First-principles data

EV93 gives Ca8Bi3AsO2 (space group Amm2, no. 38) an average electron effective mass of 0.24 mₑ.